Q: What does WC give for cubic tetranickel nitride (+2.4% biaxial strain in the (001) plane)?
A: The density of states within about 0.2 eV of the Fermi level is 1.712 states/eV per atom, the spin polarisation near the Fermi level is -48.22 %, the largest spin moment on one atom is 0.669 μB, the energy relative to the unstrained cell is 15.22 meV/atom and the mean in-plane stress, positive in tension is 9.251 GPa.

Q: What does PBEsol give for MgYNi2P2 in P-3m1, trigonal?
A: The density of states within about 0.2 eV of the Fermi level is 0.424 states/eV per atom, the shear modulus (Hill average) is 51.07 GPa, the Young's modulus (Hill average) is 132.1 GPa, the elastic constant C11 is 257.0 GPa, the elastic constant C12 is 117.1 GPa and the elastic constant C13 is 70.43 GPa.

Task: estimate the HSE06 result for Mg2CoZn2Ag in C2/m, monoclinic.
Answer: density of states within about 0.2 eV of the Fermi level 0.341 states/eV per atom

Q: What does LDA give for Ir2CuAl4 in R-3m, rhombohedral (+2.25% shear strain between [1-100] and [11-20])?
A: The density of states within about 0.2 eV of the Fermi level is 0.266 states/eV per atom.

Task: estimate the TM result for Ti2NbAu in P4/mmm, tetragonal (on the lattice of Zr2NbAu).
Answer: density of states within about 0.2 eV of the Fermi level 1.307 states/eV per atom and mean Fermi velocity 2.894 10⁵ m/s

Q: What does r²SCAN+SOC give for ScTe in P63/mmc (+1.6% biaxial strain in the (0001) plane, other dimensions held)?
A: The density of states within about 0.2 eV of the Fermi level is 0.630 states/eV per atom, the energy relative to the unstrained cell is 5.682 meV/atom and the mean in-plane stress, positive in tension is 2.154 GPa.

Q: What does optB88-vdW give for Ni2Ge (dinickel germanide) in P-62m, hexagonal?
A: The density of states within about 0.2 eV of the Fermi level is 0.335 states/eV per atom.

Q: What does r2SCAN give for ordered MoAs0.5P0.5 in Pmc21, orthorhombic?
A: The density of states within about 0.2 eV of the Fermi level is 0.518 states/eV per atom.

Task: estimate the HSE06 result for MgLaYAl in F-43m, cubic.
Answer: density of states within about 0.2 eV of the Fermi level 0.464 states/eV per atom, mean Fermi velocity 4.038 10⁵ m/s, shear modulus (Hill average) 36.16 GPa, Young's modulus (Hill average) 87.51 GPa, elastic constant C11 75.45 GPa and elastic constant C12 37.73 GPa

Q: What does LDA give for La2CoGa in R3m, rhombohedral (remark: doubtful: the average over energy may be far from the value at the Fermi level itself, and can even change the other way)?
A: The density of states within about 0.2 eV of the Fermi level is 0.902 states/eV per atom.

Task: estimate the SOGGA11 result for RhPdAs in P4/nmm, tetragonal.
Answer: density of states within about 0.2 eV of the Fermi level 0.159 states/eV per atom, shear modulus (Hill average) 45.86 GPa, Young's modulus (Hill average) 124.8 GPa, elastic constant C11 205.0 GPa, elastic constant C12 120.9 GPa and elastic constant C13 104.8 GPa

Q: What does r²SCAN+rVV10 give for Hg2Ga2S3Se in Cm, monoclinic?
A: The density of states within about 0.2 eV of the Fermi level is 0.371 states/eV per atom.

Task: estimate the optPBE-vdW result for HfTaNi4Si4 in Cmmm.
Answer: density of states within about 0.2 eV of the Fermi level 0.557 states/eV per atom

Q: What does r²SCAN+SOC give for Nb4B2SnTe in P-6m2, hexagonal (-2.4% uniaxial strain along [11-20])?
A: The density of states within about 0.2 eV of the Fermi level is 0.406 states/eV per atom, the energy relative to the unstrained cell is 5.910 meV/atom and the uniaxial stress, positive in tension is -4.832 GPa.

Q: What does HISS+SOC give for V6PtGa in Pm-3, cubic (remark: doubtful)?
A: The density of states within about 0.2 eV of the Fermi level is 0.569 states/eV per atom.

Task: estimate the HSE06 result for YCu6Sb in P4/mmm, tetragonal.
Answer: density of states within about 0.2 eV of the Fermi level 0.360 states/eV per atom

Q: What does HISS+SOC give for Mg2ScPd2 in C2/m (+1.6% uniaxial strain along [001], other dimensions held) (remark: doubtful: it relaxed to a cell whose proportions differ from the given one's by over 8%)?
A: The density of states within about 0.2 eV of the Fermi level is 0.328 states/eV per atom, the energy relative to the unstrained cell is 2.054 meV/atom and the uniaxial stress, positive in tension is 2.274 GPa.

Q: What does OFR2 give for CaRhAl5 in P4/mmm, tetragonal?
A: The density of states within about 0.2 eV of the Fermi level is 0.324 states/eV per atom.

Q: What does LDA give for LaRuZnB2 in I-4m2, tetragonal?
A: The density of states within about 0.2 eV of the Fermi level is 0.661 states/eV per atom.

Task: estimate the LDA result for Ni3In in Pm-3m (+2.4% uniaxial strain along [001], other dimensions held).
Answer: density of states within about 0.2 eV of the Fermi level 1.185 states/eV per atom, mean Fermi velocity 2.090 10⁵ m/s, spin polarisation near the Fermi level -42.01 % and largest spin moment on one atom 0.231 μB

Task: estimate the rVV10 result for MoN in P-62m.
Answer: density of states within about 0.2 eV of the Fermi level 0.861 states/eV per atom

Q: What does optB86b-vdW give for ZnFeSb in P4/nmm, tetragonal (on the lattice of CuFeSb)?
A: The density of states within about 0.2 eV of the Fermi level is 0.919 states/eV per atom, the spin polarisation near the Fermi level is -53.60 % and the largest spin moment on one atom is 2.172 μB.

Q: What does BEEF-vdW give for Rh2CuAl5 in Pm, monoclinic?
A: The density of states within about 0.2 eV of the Fermi level is 0.286 states/eV per atom.

Q: What does LDA give for rhombohedral bismuth in R-3m, rhombohedral (+1.6% biaxial strain in the (11-20) plane, other dimensions held)?
A: The density of states within about 0.2 eV of the Fermi level is 0.101 states/eV per atom.